DFT results

When SrCaMg2Cu4 (P4/mmm) (2 + 2 superlattice) is calculated with r²SCAN, the theoretical density is 4.528 g/cm³, the mean NN distance is 2.729 Å, the mean bond length at the Ca site for 14-fold coordination is 3.235 Å and the mean bond length at the Sr site for 14-fold coordination is 3.341 Å.
We ran HSE on tetragonal ScAgS<sub>2</sub> (#122) and found that its theoretical density is 3.679 g/cm³, its mean NN distance is 2.483 Å, its unit cell dimension a is 5.800 Å, its cell length c is 11.64 Å and its mean bond length at the Ag site for 4-fold coordination is 2.584 Å.
When tetragonal Co<sub>4</sub>Ir (#87) is calculated with GGA-PBEsol, the theoretical density is 12.89 g/cm³, the mean NN distance is 2.462 Å, the unit cell dimension a is 5.590 Å, the cell length c is 3.527 Å and the mean bond length at the Co site for 12-fold coordination is 2.496 Å.
We ran HSE on trigonal CuNaClI (#156) and found that its theoretical density is 3.491 g/cm³, its mean NN distance is 2.519 Å, its unit cell dimension a is 4.409 Å, its cell length c is 7.033 Å and its mean bond length at the Cl site for 4-fold coordination is 2.575 Å.
When orthorhombic Pt<sub>2</sub>NiCo (#47) ((4,4) superlattice) is calculated with GGA-PBEsol, the theoretical density is 16.38 g/cm³, the mean NN distance is 2.610 Å, the unit cell dimension a is 2.666 Å, the unit-cell edge length b is 3.622 Å, the cell length c is 21.33 Å and the mean bond length at the Ni site for 12-fold coordination is 2.632 Å.
When trigonal WMoO<sub>6</sub> (#143) ((1,1) superlattice) is calculated with HSE, the theoretical density is 6.405 g/cm³, the mean NN distance is 1.769 Å, the unit cell dimension a is 4.940 Å, the cell length c is 4.610 Å and the mean bond length at the Mo site for 3-fold coordination is 1.758 Å.
We ran r²SCAN on Ir3SiGe (P2/c) (2 + 2 superlattice) and found that its theoretical density is 15.21 g/cm³, its mean NN distance is 2.417 Å, its unit cell dimension a is 5.235 Å, its unit-cell edge length b is 8.086 Å, its cell length c is 6.985 Å and its interaxial angle β in the conventional cell is 90.10 degrees.
We ran GGA-PBEsol on rhombohedral indium (#166) and found that its theoretical density is 7.329 g/cm³, its mean NN distance is 3.159 Å, its unit cell dimension a is 3.528 Å, its cell length c is 7.243 Å and its mean bond length at the In site for 6-fold coordination is 3.159 Å. In experiments on In (I4/mmm), the density is 7.362 g/cm³ (293 K).
When orthorhombic InScN<sub>2</sub> (#25) ((3,3) superlattice) is calculated with r²SCAN, the theoretical density is 5.170 g/cm³, the mean NN distance is 2.124 Å, the unit cell dimension a is 3.505 Å, the unit-cell edge length b is 10.44 Å, the cell length c is 4.943 Å and the mean bond length at the In site for 4-fold coordination is 2.166 Å.
When tetragonal Rh<sub>2</sub>VMn (#123) ((3,3) superlattice) is calculated with GGA-PBEsol (remark: not the ground state), the theoretical density is 9.870 g/cm³, the mean NN distance is 2.606 Å, the unit cell dimension a is 2.722 Å, the cell length c is 21.24 Å, the mean bond length at the V site for 12-fold coordination is 2.657 Å and the mean bond length at the Mn site for 12-fold coordination is 2.644 Å.
We ran r²SCAN on Nb2Cd3Ir3 (R-3m) (1 + 1 superlattice) and found that its theoretical density is 13.61 g/cm³, its mean NN distance is 2.865 Å, its unit cell dimension a is 5.763 Å, its cell length c is 13.99 Å, its mean bond length at the Ir site for 12-fold coordination is 2.873 Å and its mean bond length at the Cd site for 12-fold coordination is 2.873 Å.
When monoclinic Ag<sub>2</sub>TiHf (#11) ((4,4) superlattice) is calculated with r²SCAN, the theoretical density is 10.16 g/cm³, the mean NN distance is 2.824 Å, the unit cell dimension a is 6.506 Å, the unit-cell edge length b is 3.332 Å, the cell length c is 13.33 Å and the interaxial angle β in the conventional cell is 90.04 degrees.
When CuAuS2F2 (P2/c) (2 + 2 superlattice) is calculated with r2SCAN+D3(BJ), the theoretical density is 6.188 g/cm³, the mean NN distance is 1.992 Å, the unit cell dimension a is 7.212 Å, the unit-cell edge length b is 10.95 Å, the cell length c is 5.026 Å and the interaxial angle β in the conventional cell is 101.3 degrees.
We ran r²SCAN on Zr6CdIn (Pm-3) (1 + 1 superlattice) and found that its theoretical density is 7.213 g/cm³, its mean NN distance is 2.888 Å, its unit cell dimension a is 5.628 Å, its mean bond length at the In site for 12-fold coordination is 3.149 Å and its mean bond length at the Cd site for 12-fold coordination is 3.144 Å.
We ran HSE on monoclinic ZnMgPN<sub>3</sub> (#8) ((1,1) superlattice) and found that its theoretical density is 4.240 g/cm³, its mean NN distance is 1.762 Å, its unit cell dimension a is 5.534 Å, its unit-cell edge length b is 9.520 Å, its cell length c is 4.837 Å and its interaxial angle β in the conventional cell is 90.32 degrees.
We ran r²SCAN on rhombohedral Nb<sub>3</sub>Ta<sub>3</sub>Te<sub>2</sub> (#148) ((2,2) superlattice) and found that its theoretical density is 12.21 g/cm³, its mean NN distance is 2.708 Å, its unit cell dimension a is 7.451 Å, its cell length c is 18.27 Å, its mean bond length at the Nb site for 14-fold coordination is 3.064 Å and its mean bond length at the Ta site for 14-fold coordination is 3.061 Å.